DFT results

At the r2SCAN level, a (100) slab of Hf2 N1 Zr1 (Cmmm) (terminated by Hf2 N1 Zr1 over Hf2 N1 Zr1) shows a work function of 4.09 eV.

At the r2SCAN level, a (112̄1) slab of Ga1 Hf1 Ni1 (P6̄2m) (terminated by 2 Ni over 2 Hf) shows a work function of 4.17 eV.

At the r2SCAN level, a (101̄0) slab of Al2 Ge2 Sr1 (P3̄m1) (terminated by AlGe over AlGe) shows a work function of 5.16 eV.

According to r2SCAN, a (111) slab of scandium dodecaboride (ScB₁₂) (Fm3̄m) (terminated by 6 B over 3 B) has a work function of 6.15 eV.